Simulation summary

CH<sub>3</sub>OH* → CH<sub>3</sub>O* + H* on Ru(10-15) with 2.4 nm⁻² of preadsorbed N,N'-dimethylacetamidinate, 1.69 nm² cell, Me-amd: N,N'-dimethylacetamidinate by harmonic transition-state theory on rev-vdW-DF2 (remark: this method missed its lab check on clean surfaces' barriers) => log10 of the rate constant of the forward reaction in s⁻¹ at 200 °C 8.5, log10 of the rate constant of the forward reaction in s⁻¹ at 300 °C 9.3, log10 of the rate constant of the forward reaction in s⁻¹ at 400 °C 9.9, log10 of the reverse rate constant in s⁻¹ at 300 °C, per site at unit coverages 3.6
the reaction Ir(EtCp)(cod)* → Ir(EtCp)* + cod* on Ir(111) precovered with 5.6 NH per nm², 1.61 nm² cell, cod: 1,5-cyclooctadiene by harmonic transition-state theory on optB88-vdW//rev-vdW-DF2 (remark: the same calculation in rev-vdW-DF2 missed its lab check on clean surfaces' barriers; the layer has a lower arrangement that the search missed; the search may have missed a lower arrangement of the layer; the path may rise further; only an estimate, as no saddle converged; may be too fast, as any rise to the separated fragments isn't counted; DFT didn't follow the whole path) => log10 of the rate constant of the forward reaction in s⁻¹ at 200 °C -10.9, log10 of the rate constant of the forward reaction in s⁻¹ at 300 °C -6.6, log10 of the rate constant of the forward reaction in s⁻¹ at 400 °C -3.6, log10 of the reactive sticking coefficient at 300 °C, neglecting site blocking by the layer -13.5